crystal & case & theory & remark & quadrupole coupling C_Q of ¹⁷O [MHz] & field-gradient asymmetry η \\
\hline
amorphous InGaZnO4 (cooled at 3 K/ps) & O atom (bonded to 2 In, 1 Ga and 1 Zn at 1.95 to 2.37 Å), defect-free, quenched sample 1 & r2SCAN & such values missed their lab check; a learned potential made the glass & 1.50 & 0.74 \\